compound & system & method & remark & result \\
\hline
InGaZnO$_{4}$ in the amorphous phase & Ga atom (bonded to 4 O; 2.81 Å from the defect) at an O vacancy holding one H (charge -1; as H on metal; the missing O was bonded to 2 Ga and 1 Zn; nearest metals Ga at 1.6 Å, Zn at 1.6 Å, Ga at 1.9 Å, Zn at 3.6 Å and Ga at 3.8 Å) & r²SCAN & such values missed their lab check; a learned potential made the glass; metals trap two of the electrons, and in HSE06 such forms are almost never as stable as charge +1; includes a lasting rearrangement of the glass & quadrupole coupling C_Q of ⁷¹Ga -9.5 MHz; field-gradient asymmetry η 0.63 \\
(101) face of alpha-cristobalite SiO$_{2}$ carrying 4.9 hydroxyls per square nanometre as single silanols & O atom (in H3OSi; bonded to H and Si; accepting an H bond from O, donating an H bond to O) of the adsorbed product of the step O-SiH2I* + H2O → O-SiH2(OH)* + HI (earlier: SiH2I2 binds at O-H and loses I as HI), adsorption density 0.61 nm⁻² & r²SCAN ΔSCF on r²SCAN+rVV10 geometries & not checked against measurements; the product may have lower forms & core-level O 1s binding-energy shift (relative to O bonded to 2 H in gaseous H2O) -1.49 eV; initial-state part of the O 1s shift (relative to O bonded to 2 H in gaseous H2O) 0.58 eV; final-state (screening) part of the O 1s shift (relative to O bonded to 2 H in gaseous H2O) -2.07 eV \\